DFT results

According to PBE, orthorhombic Cs4HFI2 (#65) (remark: doubtful: the cell and its end members may not have kept one structure) has an excess enthalpy over a mechanical mixture of P4/mbm Cs2FI and P4/mbm Cs2HI of 1.084 meV atom⁻¹.